Simulation summary

RbBe2P3O10 in #15 by r2SCAN → average frequency weighted by the Rb partial VDOS 68 cm-1, average frequency weighted by the Be partial VDOS 661 cm-1, average frequency weighted by the P partial VDOS 652 cm-1, average frequency weighted by the O partial VDOS 549 cm-1
Ti6O11(OH)2 in #12 by r2SCAN → average frequency weighted by the Ti partial VDOS 325 cm-1, average frequency weighted by the O partial VDOS 434 cm-1, average frequency weighted by the H partial VDOS 1576 cm-1
Pt2IrO6 in #12 by r²SCAN+rVV10 → average frequency weighted by the Pt partial VDOS 205 cm-1, average frequency weighted by the Ir partial VDOS 195 cm-1, average frequency weighted by the O partial VDOS 523 cm-1
MgZrPd2Sb2 in I-42d by r2SCAN → average frequency weighted by the Mg partial VDOS 206 cm-1, average frequency weighted by the Zr partial VDOS 171 cm-1, average frequency weighted by the Pd partial VDOS 137 cm-1, average frequency weighted by the Sb partial VDOS 136 cm-1
delafossite CuGaO2 in R-3m by r2SCAN → average frequency weighted by the Cu partial VDOS 166 cm-1, average frequency weighted by the Ga partial VDOS 239 cm-1, average frequency weighted by the O partial VDOS 498 cm-1
AgV2O6 in #2 by r2SCAN → average frequency weighted by the Ag partial VDOS 142 cm-1, average frequency weighted by the V partial VDOS 351 cm-1, average frequency weighted by the O partial VDOS 432 cm-1
grattarolaite (Fe3O3(PO4)) in #160 by r²SCAN+U → average frequency weighted by the Fe partial VDOS 261 cm-1, average frequency weighted by the P partial VDOS 637 cm-1, average frequency weighted by the O partial VDOS 478 cm-1
C3H3F3NNaO3S in #62 by r²SCAN+rVV10 → average frequency weighted by the F partial VDOS 367 cm-1
ordered Sr0.25Ca0.75F2 in #221 by r2SCAN → average frequency weighted by the Sr partial VDOS 163 cm-1, average frequency weighted by the Ca partial VDOS 221 cm-1, average frequency weighted by the F partial VDOS 266 cm-1
Ca2SnTe3 in Immm by r²SCAN+rVV10 → average frequency weighted by the Ca partial VDOS 157 cm-1, average frequency weighted by the Sn partial VDOS 73 cm-1, average frequency weighted by the Te partial VDOS 88 cm-1
Ba6TeSe2S3 in C2/m by r²SCAN+rVV10 → average frequency weighted by the Ba partial VDOS 87 cm-1, average frequency weighted by the Te partial VDOS 94 cm-1, average frequency weighted by the Se partial VDOS 108 cm-1, average frequency weighted by the S partial VDOS 169 cm-1
Pb3Mg3(TeO6)(PO4)2 in P321 by r2SCAN → average frequency weighted by the Pb partial VDOS 72 cm-1, average frequency weighted by the Mg partial VDOS 348 cm-1, average frequency weighted by the P partial VDOS 624 cm-1, average frequency weighted by the Te partial VDOS 260 cm-1, average frequency weighted by the O partial VDOS 463 cm-1